{"compound": "MnBi (manganese bismuth)", "space_group": "P63/mmc", "system": "(10-10) face, 3.7-Å-thick slab", "method": "GGA-PBEsol", "density of electronic states g(E) within roughly 0.2 eV on either side of the Fermi level [states/eV per atom]": 0.496, "spin polarization near the Fermi level [%]": -42.58, "largest on-site spin moment [Bohr magnetons]": 3.516}